Calculated properties

Compound & Space group & Case & Functional & Remark & Result & expt. \\
\hline
trigonal Cd$_2$MnS$_2$Se & No. 156 & - & PBE & not the ground state & density 4.520 g/cm³; mean distance to the nearest neighbour 2.536 Å; lattice constant a 4.185 Å; lattice constant c 10.24 Å; mean distance from the Mn site to its 4 nearest neighbours 2.506 Å & - \\
rhombohedral Cu$_2$PtWO$_6$ & No. 148 & - & PBEsol & - & density 9.496 g/cm³; lattice constant a 5.167 Å; mean distance from the Pt site to its 6 nearest neighbours 2.033 Å & - \\
skutterudite IrSb$_3$ & - & - & r2SCAN & - & density 9.127 g/cm³; mean distance to the nearest neighbour 2.635 Å; lattice constant a 9.327 Å; mean distance from the Ir site to its 6 nearest neighbours 2.635 Å & density 9.35 g/cm³ (skutterudite, 298 K, X-ray density), a = 9.253 Å (skutterudite, 298 K) \\
Cu3PSb & P-6m2 & - & PBEsol & - & density 6.184 g/cm³; mean distance to the nearest neighbour 2.268 Å; lattice constant a 3.992 Å; lattice constant c 6.682 Å; mean distance from the Sb site to its 6 nearest neighbours 2.595 Å & - \\
trigonal TiMoCN & No. 156 & - & LDA & - & density 7.368 g/cm³; mean distance to the nearest neighbour 2.119 Å; lattice constant a 2.891 Å; lattice constant c 5.287 Å; mean distance from the Ti site to its 6 nearest neighbours 2.139 Å & - \\
hexagonal BN & No. 187 & - & r²SCAN+rVV10 & - & density 2.357 g/cm³; mean distance to the nearest neighbour 1.445 Å; lattice constant a 2.502 Å; lattice constant c 6.450 Å; shortest distance from B to another atom 1.445 Å & a = 2.504, c = 6.661 Å (α, hexagonal); BN (cubic, F-43m): density 3.48 g/cm³ (theoretical full density) \\
cubic spinel CdIn$_2$O$_4$ & - & +0.75% biaxial strain in the (001) plane & PBEsol & - & density 6.941 g/cm³; mean distance to the nearest neighbour 2.180 Å; shortest distance from Cd to its first shell of neighbours 2.200 Å; longest distance from Cd to its first shell of neighbours 2.200 Å; strain normal to the (001) plane -1.014 % & unstrained CdIn2O4 (spinel, Fd-3m): density 6.92 g/cm³ (powder) \\
trigonal ordered Sn$_{0.5}$Si$_{0.5}$C & No. 156 & P3m1 order with 12% unlike pairs & PBEsol & - & density 5.421 g/cm³; mean distance to the nearest neighbour 1.984 Å; lattice constant a 3.322 Å; lattice constant c 21.90 Å & - \\
tetragonal Sn$_2$Cu & No. 139 & - & PBE & - & density 7.527 g/cm³; mean distance to the nearest neighbour 2.888 Å; lattice constant a 3.214 Å; lattice constant c 12.85 Å; mean distance from the Sn site to its 12 nearest neighbours 3.245 Å & - \\
trigonal MgCu$_3$S$_2$Se$_2$ & No. 156 & - & PBEsol & - & density 4.642 g/cm³; mean distance to the nearest neighbour 2.281 Å; lattice constant a 3.774 Å; lattice constant c 12.67 Å; mean distance from the Cu site to its 4 nearest neighbours 2.316 Å & - \\
trigonal ordered GaP$_{0.5}$As$_{0.5}$ & No. 156 & P3m1 order with 17% unlike pairs & r2SCAN & - & density 4.747 g/cm³; mean distance to the nearest neighbour 2.390 Å; lattice constant a 3.930 Å; lattice constant c 19.25 Å & - \\
full-Heusler MnFe$_2$Si & - & - & PBE & not the ground state & density 7.428 g/cm³; mean distance to the nearest neighbour 2.418 Å; lattice constant a 5.584 Å; mean distance from the Fe site to its 8 nearest neighbours 2.418 Å & a = 5.663 Å (L21, 298 K) \\
In2NCl & R3m & - & PBE+D3(BJ) & - & density 5.186 g/cm³; mean distance to the nearest neighbour 2.473 Å; lattice constant a 3.581 Å; lattice constant c 24.14 Å; mean distance from the Cl site to its 4 nearest neighbours 2.859 Å & - \\
orthorhombic ZrNb$_7$N$_8$ & No. 47 & - & PBEsol & - & density 8.325 g/cm³; mean distance to the nearest neighbour 2.183 Å; lattice constant a 3.112 Å; lattice constant b 6.226 Å; lattice constant c 8.788 Å; mean distance from the Zr site to its 6 nearest neighbours 2.221 Å & - \\
vacancy-ordered double perovskite K$_2$PtBr$_6$ & No. 225 & +3% biaxial strain in the (001) plane & LDA & - & density 4.931 g/cm³; mean distance to the nearest neighbour 2.691 Å; shortest distance from Br to its first shell of neighbours 2.453 Å; longest distance from Br to its first shell of neighbours 2.458 Å; strain normal to the (001) plane -4.114 % & unstrained K2PtBr6 (Fm-3m): density 4.66 g/cm³ \\
orthorhombic ordered AlP$_{0.75}$Sb$_{0.25}$ & No. 38 & - & PBE & - & density 2.914 g/cm³; mean distance to the nearest neighbour 2.423 Å; lattice constant a 4.017 Å; lattice constant b 8.049 Å; lattice constant c 11.37 Å; mean distance from the Al site to its 4 nearest neighbours 2.465 Å & - \\
orthorhombic TaNb$_2$P$_3$ & No. 43 & - & PBEsol & - & density 8.194 g/cm³; mean distance to the nearest neighbour 2.515 Å; lattice constant a 4.691 Å; lattice constant b 14.07 Å; lattice constant c 11.29 Å & - \\
orthorhombic ordered Hf$_{0.25}$Ti$_{0.75}$O$_2$ & No. 21 & - & PBE & - & density 5.059 g/cm³; mean distance to the nearest neighbour 1.954 Å; lattice constant a 5.441 Å; lattice constant b 9.970 Å; lattice constant c 5.447 Å; mean distance from the Hf site to its 6 nearest neighbours 2.068 Å & - \\
tetragonal Zn$_4$S$_2$TeSe & No. 115 & - & PBEsol & - & density 5.009 g/cm³; mean distance to the nearest neighbour 2.394 Å; lattice constant a 3.976 Å; lattice constant c 22.32 Å; mean distance from the Zn site to its 4 nearest neighbours 2.432 Å & - \\
D023 TiAl$_3$ & No. 139 & - & PBEsol & - & density 3.466 g/cm³; mean distance to the nearest neighbour 2.734 Å; lattice constant a 3.865 Å; lattice constant c 16.52 Å; mean distance from the Ti site to its 12 nearest neighbours 2.798 Å & a = 5.435, c = 8.577 Å (tetragonal); TiAl3 (D0_22, I4/mmm): density 3.45 g/cm³ \\
ScTi3C4 & Cmmm & - & PBEsol & - & density 4.716 g/cm³; mean distance to the nearest neighbour 2.159 Å; lattice constant a 6.186 Å; lattice constant b 8.734 Å; lattice constant c 3.084 Å; mean distance from the C site to its 6 nearest neighbours 2.184 Å & - \\
orthorhombic ordered W$_{0.5}$Mo$_{0.5}$O$_2$ & No. 65 & - & PBE & - & density 8.467 g/cm³; mean distance to the nearest neighbour 1.982 Å; lattice constant a 7.022 Å; lattice constant b 7.053 Å; lattice constant c 2.723 Å; mean distance from the Mo site to its 6 nearest neighbours 2.040 Å & - \\
cubic Li$_2$Pb & No. 225 & - & PBEsol & - & density 5.186 g/cm³; mean distance to the nearest neighbour 2.843 Å; lattice constant a 6.566 Å; mean distance from the Li site to its 4 nearest neighbours 2.843 Å & - \\
SiC & P-6m2 & - & PBE & - & density 3.643 g/cm³; mean distance to the nearest neighbour 2.095 Å; lattice constant a 2.867 Å; lattice constant c 2.567 Å; shortest distance from Si to another atom 2.095 Å & SiC (6H, P63mc): density 3.211 g/cm³ (theoretical full density) \\
orthorhombic GeSnO$_3$ & No. 38 & - & PBEsol & - & density 6.002 g/cm³; mean distance to the nearest neighbour 1.968 Å; lattice constant a 3.951 Å; lattice constant b 5.753 Å; lattice constant c 5.826 Å; mean distance from the Ge site to its 5 nearest neighbours 2.316 Å & - \\
monoclinic TiSnSi$_2$O$_8$ & No. 5 & - & r2SCAN & doubtful: the cells may differ in a second way, such as a distortion that only some of them made, so their differences needn't come from the stated change & density 2.587 g/cm³; lattice constant a 7.594 Å; lattice constant b 7.853 Å; lattice constant c 7.550 Å; β of the conventional cell 90.52 ° & - \\
orthorhombic MoCr$_2$Sn$_6$ & No. 21 & - & PBE & - & density 8.147 g/cm³; mean distance to the nearest neighbour 2.917 Å; lattice constant a 5.352 Å; lattice constant b 9.193 Å; lattice constant c 7.558 Å; mean distance from the Sn site to its 10 nearest neighbours 3.029 Å & - \\
wurtzite BP & P63mc & - & rev-vdW-DF2 & - & density 2.968 g/cm³; mean distance to the nearest neighbour 1.960 Å; lattice constant a 3.192 Å; lattice constant c 5.298 Å; shortest distance from B to another atom 1.960 Å & BP (cubic, F-43m): density 2.9 g/cm³ (298 K) \\
rhombohedral ordered CdS$_{0.8}$Se$_{0.2}$ & No. 160 & - & PBE & - & density 4.764 g/cm³; mean distance to the nearest neighbour 2.578 Å; lattice constant a 4.232 Å; lattice constant c 51.87 Å; mean distance from the Cd site to its 4 nearest neighbours 2.593 Å & - \\
orthorhombic InSc$_2$N$_3$ & No. 71 & - & PBE & - & density 5.667 g/cm³; mean distance to the nearest neighbour 2.248 Å; lattice constant a 3.253 Å; lattice constant b 4.588 Å; lattice constant c 9.687 Å; mean distance from the In site to its 6 nearest neighbours 2.336 Å & - \\
orthorhombic BaPbZr$_2$O$_6$ & No. 25 & - & PBEsol & - & density 7.093 g/cm³; mean distance to the nearest neighbour 2.169 Å; lattice constant a 4.160 Å; lattice constant b 5.896 Å; lattice constant c 5.946 Å; mean distance from the Ba site to its 5 nearest neighbours 2.870 Å & - \\
trigonal NbMoSSe$_3$ & No. 156 & - & PBE+D3(BJ) & - & density 6.419 g/cm³; mean distance to the nearest neighbour 2.515 Å; lattice constant a 3.319 Å; lattice constant c 12.41 Å; mean distance from the Nb site to its 6 nearest neighbours 2.520 Å & - \\